Simulation summary

| Formula | Space group | Theory | Long-wavelength index of refraction | Electronic part of the relative permittivity (ε_el) | Index of refraction at 589 nm | Long-wavelength birefringence | Refractive-index anisotropy at 589 nm | Direct absorption onset at α = 1 μm⁻¹ [eV] |
|---|---|---|---|---|---|---|---|---|
| C20H18N4 | No. 2 | r2SCAN+rVV10 shifted to the HSE06 gap | 1.87 | 3.48 | 1.98 | 0.594 | 0.807 | 2.88 |